| crystal | space group | case | theory | remark | result |
|---|---|---|---|---|---|
| CuAuCo | P3m1 | under biaxial strain of +3% in the (11-20) plane, other dimensions fixed | EAM (force field) | without LO-TO splitting | top optical phonon 202 cm-1 |
| Zr2B | R3m | - | optB88-vdW | - | density of states within about 0.2 eV of the Fermi level 0.826 states/eV per atom |
| Li4Se3S | P3m1 | +1.8% [0001]/[11-20] shear strain | DFT (r2SCAN) | without LO-TO splitting | top optical phonon 358 cm-1 |
| La4SiGeS2 | I-4m2 | - | DFT (LDA) | doubtful: the average over energy may be far from the value at the Fermi level itself, and can even change the other way | density of states within about 0.2 eV of the Fermi level 0.360 states/eV per atom |
| Cu2TaTi | P-6m2 | - | DFT (PBEsol) | doubtful | mean Fermi velocity 2.580 10⁵ m/s |
| InAsO4 | I-4 | - | DFT (r2SCAN) | - | lowest optical phonon at the zone centre (negative if imaginary) 110.7 cm⁻¹ |
| InCdRbCl6 | P312 | - | hybrid DFT (HSE06) | - | calculated band gap 5.0 eV |
| Nb2MoS6 | R-3 | - | r2SCAN+rVV10 | without LO-TO splitting | top optical phonon 410 cm-1 |